Calculated properties

Compound & Space group & Case & Method & Remark & ²⁹Si isotropic hyperfine coupling constant [MHz] & A$_{dip}$(²⁹Si) (A∥ = A$_{iso}$ + 2A_dip) [MHz] \\
\hline
diamond cubic Si & Fd-3m & Al on Si's site next to interstitial Cr, charge +1, spin 2, about Cs symmetry, nucleus: Si with 4 Si at 2.33 to 2.36 Å, 4.88 Å from the atom with the most spin & PBEsol on HSE06 geometries & the isotropic part lacks core polarization & -6.66 & -0.88 \\
4H-SiC & - & C$_\text{i}$ center, 4H polytype, charge 0, spin 1, about Cs symmetry, nucleus: Si with 4 C at 1.85 to 1.89 Å, 5.33 Å from the atom with the most spin, mean of 4 alike & HSE & the isotropic part lacks core polarization & -14.2 & -0.90 \\
β-Si$_{3}$N$_{4}$ & - & Cr$_\text{Si}$ center, charge -2, spin 2, about Cs symmetry, nucleus: Si with 4 N at 1.64 to 1.76 Å, 3.08 Å from the atom with the most spin, mean of 2 alike & r2SCAN on HSE06 geometries & the isotropic part lacks core polarization & -8.63 & -0.47 \\
alpha-quartz SiO$_{2}$ & - & P$_\text{Si}$ center, charge 0, spin 1/2, about C2 symmetry, nucleus: Si with 4 O at 1.61 to 1.62 Å, 3.02 Å from the atom with the most spin, mean of 2 alike & r2SCAN on HSE06 geometries & this charge is never the stable one; the isotropic part lacks core polarization & 3.32 & -1.06 \\